Computed values

| compound | symmetry | theory | remark | energy of mixing from Ba3Mn2O8 and Sr3Mn2O8 in the R-3m structure [meV/atom] |
|---|---|---|---|---|
| rhombohedral Ba₂SrMn₂O₈ | No. 166 | r²SCAN | doubtful: the cell and its end members may not have kept one structure | 13.41 |